First-principles data

## layered perovskite Sr2VO4 (001) surface, thickness t = 12.6 Å
PBEsol results
net magnetic moment μ: 0.11 Bohr magnetons per atom

## Hf3VO8 in C2/m
PBEsol results
avg. distance from Hf to its 6 NNs: 2.073 angstrom

## MoReS4 in C2/m, sheet, 2 layers
PBE+D3(BJ) results
electronic density of states near the Fermi level (within about 0.2 eV): 0.456 states/eV per atom

## YP (001) surface in Fm-3m, thickness t = 11.2 Å
rev-vdW-DF2 results
electronic density of states near the Fermi level (within about 0.2 eV): 0.079 states/eV per atom

## Hf3CN2 in P-3m1, substitutional O on the N site (ON), 1/8 substitution
PBE results
electronic density of states near the Fermi level (within about 0.4 eV): 0.263 states/eV per atom

## In4Se3S in Pm
MACE-MPA-0+D3(BJ) (machine-learned potential) results
remark: without LO-TO splitting
highest Γ-point phonon frequency: 268 cm^-1

## Fe2AsCl in P4mm, atomically thin sheet, 1L
rev-vdW-DF2 results
electronic density of states near the Fermi level (within about 0.2 eV): 0.470 states/eV per atom
spin polarisation near the Fermi level: 38.77 %
largest on-site spin moment: 2.305 μB

## ordered Mg1.5Cd0.5PbO4 in R-3m
LDA results
remark: doubtful
electronic density of states near the Fermi level (within about 0.4 eV): 0.049 states/eV per atom

## Mg3FeB8 in Cmmm, neutral Mg-site vacancy (VMg) (site 1 of 2), calculated in a cell of 24 atoms
PBE results
electronic density of states near the Fermi level (within about 0.4 eV): 0.325 states/eV per atom
spin polarisation near the Fermi level: -6.79 %
net magnetic moment of the simulation cell (spin only): 2.406 μB
largest on-site spin moment: 1.722 μB

## PdNiGe (100) surface in P4/nmm, thickness t = 9.0 Å
PBEsol results
surface energy σ: 1.76 J/m2

## r-BN in R3m, atomically thin sheet, 2-layer slab
rev-vdW-DF2 results
remark: doubtful
ionization potential: 6.03 eV

## ordered Hf0.5Zr0.5C in P4/mmm
LDA (VWN) results
electronic density of states near the Fermi level (within about 0.2 eV): 0.145 states/eV per atom

## YNbO4 in P2/c, neutral H interstitial (H_i), calculated in a cell of 24 atoms
PBE results
net magnetic moment of the simulation cell (spin only): 1 μB
largest on-site spin moment: 0.477 μB

## Cu2Ti3CrS8 in R-3m
SevenNet-0 (machine-learned potential) results
E_f: -1.05 eV atom⁻¹

## ScAg, (110)-oriented film, approx. thickness 10 Å, Zn instead of the outermost Sc
r2SCAN+rVV10 results
electronic density of states near the Fermi level (within about 0.2 eV): 0.471 states/eV per atom

## LiMgH3 in R3c, neutral Mg vacancy, 70-atom cell
PBE results
average displacement of first-nearest-neighbor atoms away from the defect site: 0.124 angstrom
maximum host-atom displacement: 0.398 angstrom